DFT results

Pt₂IrCoSi₂ (P-4m2)
functional: rSCAN
remark: doubtful: it includes the strain energy of another functional's geometry
energy of mixing from CoPtSi and IrPtSi in the P4/nmm structure: -4.204 meV/atom